formula & space group & system & functional & remark & result & measured \\
\hline
Zr$_3$N & #182 & - & LDA & - & rigidity modulus 62 GPa; Young's modulus of elasticity 163 GPa & - \\
Ra$_4$Bi$_2$RhIrO$_{10}$ & #5 & (001) surface & HSE06, as a correction to r2SCAN & from the mean of two faces 0.9 eV apart & ionization potential from the HSE06 hybrid functional 2.71 eV; HSE06 electron affinity 1.68 eV & - \\
NbO & #221 & - & r2SCAN & - & crystallographic density D$_x$ 7.23 g/cc; cohesive energy per atom 6.83 eV per atom; total density of states (TDOS) at E$_F$ 0.347 per eV per atom & density 7.3 g/cm³ (cubic, theoretical density), cohesive energy 7.3 eV per atom (heat of atomization of crystalline solid) \\
As2O5 & C2/c & - & HSE06 & - & calculated band gap 3.99 eV & - \\